crystal	space group	case	functional	remark	result
Ba2ScO3F	I4mm	O-site Cl, site 2a at 0 0 0.48	r²SCAN with HSE06 band edges	further charges may be stable	number of unpaired electrons per defect of charge +1 0.00; number of unpaired electrons per defect of charge 0 1
chalcopyrite CuBSe2	-	Se-site vacancy	r²SCAN with HSE06 band edges	further charges may be stable	number of unpaired electrons per defect of charge +2 0.00; number of unpaired electrons per defect of charge 0 0.00; number of unpaired electrons per defect of charge -1 1
TiSn2O4	P42/mbc	Ti-site Nb	r²SCAN with HSE06 band edges	-	number of unpaired electrons per defect of charge +1 0.00; number of unpaired electrons per defect of charge 0 1; number of unpaired electrons per defect of charge -1 0.00
Zr3GeO8	I-42m	Zr-site vacancy, site 4d at 0 0.5 0.25	r²SCAN with HSE06 band edges	-	number of unpaired electrons per defect of charge +4 0.00; number of unpaired electrons per defect of charge +3 1; number of unpaired electrons per defect of charge +1 1; number of unpaired electrons per defect of charge 0 0.00; number of unpaired electrons per defect of charge -1 1; number of unpaired electrons per defect of charge -2 0.00
AcScF6	R-3	F-site vacancy	r²SCAN with HSE06 band edges	-	number of unpaired electrons per defect of charge +1 0.00; number of unpaired electrons per defect of charge 0 1; number of unpaired electrons per defect of charge -1 0.00
ScTaO4	Pnc2	Sc-site Mg	r²SCAN with HSE06 band edges	further charges may be stable	number of unpaired electrons per defect of charge +1 0.00; number of unpaired electrons per defect of charge 0 1; number of unpaired electrons per defect of charge -1 0.00
Bi10Mo3O24	C2	Mo on Bi's site, site 4c at 0.24 0.48 0.81	r²SCAN with HSE06 band edges	From another starting structure this defect rearranged the whole cell, so a lower form exists, its energies are upper limits, and its levels may be wrong	number of unpaired electrons per defect of charge +3 0.00; number of unpaired electrons per defect of charge +2 1; number of unpaired electrons per defect of charge 0 3
ordered In0.5Al0.5N	Pna21	native N interstitial	r²SCAN with HSE06 band edges	-	number of unpaired electrons per defect of charge +3 0.00; number of unpaired electrons per defect of charge +2 1; number of unpaired electrons per defect of charge +1 2; number of unpaired electrons per defect of charge 0 1